First-principles data

At the DFT-PBEsol level, a Ge substitutional on N (Ge_{N}) in AuBa₂N (R3̄m) (substitution level 1/13) shows a net spin moment of the cell of 1 μB and a largest spin moment on one atom of 0.437 μB.